LC-ωPBE-D3(BJ)/SMD//B3LYP-D4 run on the aqueous cleavage of the Si-N bond of Si(NHSiH3)F2-NHSiH3 (a cluster model of silicon nitride) by two HF, 3 further explicit waters, etchant at 1 mol/L, its parts already together, associative path (remark: this method missed its lab check) finished: Gibbs energy of the fifth transition state relative to the separated reactants (2 H transfers, 25 °C) = -38.1 kJ/mol, Gibbs energy of the fifth intermediate relative to the separated reactants (adduct, 25 °C) = -60.9 kJ/mol, Gibbs energy of the sixth transition state relative to the separated reactants (Si-N breaks, 25 °C) = -12.2 kJ/mol, Gibbs energy of the product complex relative to the separated reactants (25 °C) = -81.2 kJ/mol
ωB97M-V/SMD//B3LYP-D4 run on Si-N bond breaking by H2O (NH3-assisted, aqueous, Si3N4 cluster model Si(NH2)2F-N(SiH3)2), associative attack at 1 molar etchant, with 3 more water molecules included explicitly (remark: this method missed its lab check) finished: Gibbs energy of the fifth transition state relative to the separated reactants (Si-O forms, 25 °C) = 49.2 kJ/mol, Gibbs energy of the fifth intermediate relative to the separated reactants (adduct, 25 °C) = -36.1 kJ/mol, Gibbs energy of the sixth intermediate relative to the separated reactants (adduct, 25 °C) = 31.4 kJ/mol, Gibbs energy of the seventh transition state relative to the separated reactants (H transfer, 25 °C) = 39.1 kJ/mol, Gibbs energy of the seventh intermediate relative to the separated reactants (adduct, 25 °C) = 25.4 kJ/mol, Gibbs energy of the eighth transition state relative to the separated reactants (Si-N breaks, 25 °C) = 27.7 kJ/mol